Computed values

r2SCAN meta-GGA run on YNiAs [P63/mmc] finished: magnetic moment per atom = 0.00 μB per atom
r2SCAN meta-GGA run on hexagonal Ta4C3N [P63/mmc] finished: magnetic moment per atom = 0.00 μB per atom
HSE06 hybrid DFT run on monoclinic Sr2InTaO6 [C2/m] finished: magnetic moment per atom = 0.00 μB per atom
r2SCAN+D4 run on monoclinic Ag2BiTeI3 [Cm] finished: magnetic moment per atom = 0.00 μB per atom